Simulation summary

formula & symmetry & case & theory & d(Si–C) of the most stretched bond at compressive strain ε$_{c}$ = 0% [Å] & d(Si–C) of the most stretched bond at compressive strain ε$_{c}$ = 0.8% [Å] & d(Si–C) of the most stretched bond at compressive strain ε$_{c}$ = 2% [Å] & d(Si–C) of the most stretched bond at compressive strain ε$_{c}$ = 4% [Å] & d(Si–C) of the most stretched bond at compressive strain ε$_{c}$ = 6% [Å] & d(Si–C) of the most stretched bond at compressive strain ε$_{c}$ = 8% [Å] \\
\hline
SiC & F$\bar{4}$3m & [100] compression with full transverse and shear relaxation & r2SCAN meta-GGA & 1.886 & 1.883 & 1.880 & 1.875 & 1.871 & 1.867 \\